Calculated properties

Compound	Space group	Case	experimental value	Method	Result
Rb2Au6SnPb	R3m	-	-	DFT-r2SCAN	reflectance at 589 nm 46.51 %; real refractive index (589 nm) 2.577; absorption index k at 589 nm 2.545; real refractive index (193 nm) 1.027; absorption index k at 193 nm 1.365
CuAsN2	Fdd2	I-42d order	-	AK13	reflectance at 589 nm 31.73 %; real refractive index (589 nm) 3.235; absorption index k at 589 nm 1.009; real refractive index (193 nm) 2.139; absorption index k at 193 nm 1.124
Hf4NbGa3	I4/mmm, no. 139	-	-	DFT-PBEsol	reflectance at 589 nm 61.08 %; real refractive index (589 nm) 4.361; absorption index k at 589 nm 4.010; real refractive index (193 nm) 1.385; absorption index k at 193 nm 2.236
Ti6Al2O	P-3m1	at 6 GPa	-	LAK	reflectance at 589 nm 53.36 %; real refractive index (589 nm) 3.164; absorption index k at 589 nm 3.130; real refractive index (193 nm) 1.418; absorption index k at 193 nm 1.782
1T-SiTe2	P-3m1	-	-	DFT (LDA)	reflectance at 589 nm 37.62 %; real refractive index (589 nm) 2.736; absorption index k at 589 nm 1.893; real refractive index (193 nm) 1.395; absorption index k at 193 nm 2.459
NiAuSn4	P4/mmm, no. 123	on the lattice of NiAuIn4	-	DFT-PBEsol	reflectance at 589 nm 69.49 %; real refractive index (589 nm) 2.443; absorption index k at 589 nm 4.492; real refractive index (193 nm) 0.935; absorption index k at 193 nm 2.230
CaMg2Ag4	I4/mmm, no. 139	on the lattice of BaMg2Ag4	-	DFT-r2SCAN	reflectance at 589 nm 81.08 %; real refractive index (589 nm) 0.913; absorption index k at 589 nm 3.957; real refractive index (193 nm) 0.722; absorption index k at 193 nm 1.255
SbNiF6	R-3, no. 148	at 4.5 GPa	-	DFT-r2SCAN	reflectance at 589 nm 20.90 %; real refractive index (589 nm) 2.058; absorption index k at 589 nm 1.028; real refractive index (193 nm) 1.605; absorption index k at 193 nm 0.562
mercury oxide (HgO)	R3m, no. 160	-	HgO (montroydite, orthorhombic, Pnma): refractive index = 2.5 (at 589 nm, single value)	DFT-PBEsol	reflectance at 589 nm 24.40 %; real refractive index (589 nm) 2.480; absorption index k at 589 nm 1.005; real refractive index (193 nm) 2.021; absorption index k at 193 nm 0.649
Ca3In2O6	I4/mmm, no. 139	-	-	DFT-HSE06	reflectance at 589 nm 10.06 %; real refractive index (589 nm) 1.929; absorption index k at 589 nm 0.000; real refractive index (193 nm) 2.356; absorption index k at 193 nm 0.389
Cs2SnCl4I2	I4/mmm, no. 139	-	-	OFR2	reflectance at 589 nm 13.80 %; real refractive index (589 nm) 2.168; absorption index k at 589 nm 0.159; real refractive index (193 nm) 2.182; absorption index k at 193 nm 0.854
LaSbS	P4/nmm, no. 129	-	-	DFT-r2SCAN	reflectance at 589 nm 35.19 %; real refractive index (193 nm) 1.982; absorption index k at 193 nm 2.086
NbAlMo6	P4/mmm, no. 123	-	-	DFT-PBEsol	reflectance at 589 nm 62.30 %; real refractive index (589 nm) 3.657; absorption index k at 589 nm 4.136; real refractive index (193 nm) 0.986; absorption index k at 193 nm 2.843
Sn3Te	P4/mmm, no. 123	-	-	DFT-PBEsol	reflectance at 589 nm 82.86 %; real refractive index (589 nm) 1.795; absorption index k at 589 nm 5.838; real refractive index (193 nm) 0.816; absorption index k at 193 nm 2.229
GaBSbAs	Pmm2	-	-	DFT-PBEsol	reflectance at 589 nm 41.43 %; real refractive index (589 nm) 4.428; absorption index k at 589 nm 0.882; real refractive index (193 nm) 1.075; absorption index k at 193 nm 2.664
Ti4AgAl5	P4/mmm	+2.4% uniaxial strain along [001]	-	DFT-r2SCAN	reflectance at 589 nm 51.27 %; real refractive index (589 nm) 3.100; absorption index k at 589 nm 2.939; real refractive index (193 nm) 1.417; absorption index k at 193 nm 2.618